According to MACE-MPA-0 (machine-learned potential), CoMnLaP₂ [F222, No. 22] (remark: without LO-TO splitting) has a highest zone-center phonon frequency of 342 cm-1. According to r2SCAN, Ag₂SrSiTe₄ [I222, No. 23] has a formation energy of -0.57 eV/atom. According to r2SCAN, SrFeRuO6 [P-31m] (remark: doubtful: two programs disagree under PBEsol) has a largest spin moment on one atom of 2.464 μB and an energy relative to the P312 order of 28.53 meV/atom. At the PBEsol level, Zn₄Cd₂Mg₆Te₃S₉ [Pm, No. 6] shows a formation energy of -0.87 eV/atom.